DFT results

Crystal, Case, Theory, Remark, Quadrupole coupling C_Q of ¹⁷O [MHz]
amorphous InGaZnO4 of low density (5.53 g/cm³), "O atom (bonded to 1 In, 1 Ga and 1 Zn at 1.85 to 2.10 Å), defect-free, quenched sample 5", LAK on r²SCAN geometries, such values missed their lab check; a learned potential made the glass, 6.43